ZrPd2Be3 in P6/mmm, No. 191, (10-11) facet; r2SCAN+rVV10; surface energy per unit area 2.26 J/m²
Be3As2 in P4_2/nmc, No. 137; DFT (r2SCAN); enthalpy of formation -0.17 eV atom⁻¹
Li2BiSbS4 in R-3m, No. 166; hybrid DFT (HSE06); computed bandgap energy 1.61 eV
calcite-type VBO3; r2SCAN+U; computed Eg (direct) 1.21 eV
Ba3La2Lu2O9 in R3, No. 146, temperature: 300; Boltzmann equation in PET-MAD, on a structure that the potential relaxed and DFT didn't; MLIP-predicted mean relative line width of the phonon modes at room temperature from the Peierls-Boltzmann equation 10.40 %
Zr2V2C3 in C2/m, No. 12; DFT (r2SCAN); compression modulus 207 GPa
V4CrC4 in I4/m, No. 87; DFT (r2SCAN); average volume per atom 9.9 Å^3/atom
LiMg4Cd2Ga in I4/mcm, No. 140, (112) facet; DFT (r2SCAN); surface energy per unit area 0.69 J/m²
GeSi7C8 in Pmm2, No. 25; DFT (r2SCAN); density ρ 3.60 g cm⁻³; energy above the convex hull of competing phases 50 meV per atom; E_coh 6.30 eV atom⁻¹
Ga2Ge2S7 in Cmc2_1, No. 36; DFT (r2SCAN); average volume per atom 22.9 Å^3/atom
MgRuSe4 in P2_1/c, No. 14; hybrid DFT (HSE06); computed bandgap energy 1.28 eV
LiTi2N3 in Immm, No. 71; DFT (r2SCAN); orientationally averaged coefficient of linear thermal expansion αL at room temperature from fully quasiharmonic r²SCAN calculations 15.1 ppm/°C; proportion of the positive part of the thermal expansion coefficient α at room temperature cancelled by phonons with Grüneisen parameter γ < 0, from the r2SCAN functional 0.00 %